DFT results

Compound, Symmetry, Functional, Result, experimental value
monoclinic In3Bi3O2F14, Pc, HSE, calculated lowest direct bandgap 3.12 eV; calculated electronic band gap Eg with SOC included 3.07 eV, -
InAs, R3m, HSE06+D3, calculated lowest direct bandgap 0.64 eV; calculated electronic band gap Eg with SOC included 0.51 eV; density ρ 5.77 g/cm^3; formation energy ΔEcp relative to the most competing phases 7 meV atom⁻¹, "InAs (F-43m): band gap = 0.35 eV (bulk); InAs (sphalerite, F-43m): density = 5.66 g/cm³; InAs (zincblende, F-43m): band gap = 0.35 eV (300 K)"
tetragonal CuLi2SbS4, I-42m, HSE, calculated lowest direct bandgap 1.97 eV; calculated electronic band gap Eg with SOC included 1.91 eV, -
KCu3Zr2O6, C2/m, HSE, calculated lowest direct bandgap 3.57 eV; calculated electronic band gap Eg with SOC included 3.53 eV, -
K2Pd3HfSe6, R-3m, HSE, calculated lowest direct bandgap 1.20 eV; calculated electronic band gap Eg with SOC included 1.14 eV, -
tetragonal ordered Cd0.5Zn0.5Te, I-42d, HSE, calculated lowest direct bandgap 1.81 eV; calculated electronic band gap Eg with SOC included 1.51 eV, -
monoclinic SnMgTlCsO4, P21, HSE, calculated lowest direct bandgap 4.29 eV; density ρ 5.75 g/cm^3; formation energy ΔEcp relative to the most competing phases 81 meV atom⁻¹, -
monoclinic Ga2BeCuSi3BN8, Pc, HSE, calculated lowest direct bandgap 4.04 eV; density ρ 4.71 g/cm^3, -